First-principles data

compound & space group & case & functional & remark & result \\
\hline
C$_{3}$FLa$_{2}$NaO$_{9}$ & No. 187 & - & SevenNet-l3i5 (machine-learned potential) & - & average volume per atom 12.5 Å³/atom \\
Rh3Ni & P-6m2 & - & PET-OMat-S (machine-learned potential) & not the ground state & G$_{Hill}$ 86.07 GPa; E$_{Hill}$ 228.8 GPa; C$_{11}$ 374.7 GPa; C$_{12}$ 154.2 GPa; C$_{13}$ 146.4 GPa; C$_{33}$ 363.5 GPa \\
In2Ga5As7 & R3m & - & HSEsol & - & computed smallest valence-to-conduction band gap at the same k-point 0.727 eV; hole effective mass (harmonic mean over directions) 0.162 mₑ \\
Li2AlIrO4 & P2/m & +2% biaxial strain in the (100) plane & DSH & - & computed smallest valence-to-conduction band gap at the same k-point 5.138 eV \\
BiSn$_{2}$Sr & No. 123 & - & r2SCAN meta-GGA & - & unit-cell parameter a 4.839 angstrom; cell length c 5.110 angstrom; density 7.412 g/cm3; mean distance to the closest neighbouring atom 3.422 angstrom \\
In4AlGaN6 & Pm & - & DFT (PBEsol) & - & longitudinal sound speed in the polycrystalline material 6.119 km s⁻¹; transverse wave speed c$_{T}$ in a polycrystalline solid 3.216 km s⁻¹; Debye characteristic temperature from elastic data 446.0 K \\
SnO & Pmn21 & +3.6% shear strain between [100] and [001] & DFT-LDA & - & strain-induced change in total energy 1.769 meV per atom; τ 0.910 GPa \\
CaGeRu$_{2}$SiSr & No. 99 & - & PBEsol+DMFT & - & max. long-lived d moment (PM state) 0.045 μ_B; instantaneous d-shell moment (maximum over sites) 1.390 μ_B; mass enhancement m*/m 1.072 \\
AlHfTa & No. 46 & lattice parameters set to HfTaGa values & r2SCAN+D3(BJ)-ATM+SOC & - & average DOS within approximately ±0.2 eV of the Fermi level 0.423 states/eV per atom \\
GaGeSbSe & No. 156 & - & DFT-LDA & doubtful: it relaxed to a cell whose proportions differ from the given one's by over 8% & average volume per atom 25.5 Å³/atom \\
Ba2SrRe2O8 & R-3m & - & optB88-vdW & not the ground state & magnetic moment per atom 0.31 Bohr magnetons per atom \\
MnNi$_{7}$ & No. 225 & under biaxial strain of -2.25% in the (001) plane, other dimensions fixed & MACE-MPA-0 (machine-learned potential) & without LO-TO splitting & maximum zone-center phonon frequency (no LO-TO splitting) 316 1/cm \\
Sr2AlNbO6 & Fm-3m & - & r2SCAN meta-GGA & doubtful: two programs disagree under PBEsol & min. optical phonon freq. at Γ (imag. as negative) 59.85 1/cm \\
Ga$_{2}$NSc$_{6}$ & No. 225 & - & r2SCAN meta-GGA & - & average volume per atom 18.8 Å³/atom \\
N$_{3}$YZn$_{3}$ & No. 194 & - & SevenNet-0 (machine-learned potential) & - & bulk modulus K 137 GPa \\
Hg$_{2}$S$_{4}$SeZn$_{3}$ & No. 160 & - & AK13 & - & hole effective mass (harmonic mean over directions) 0.638 mₑ \\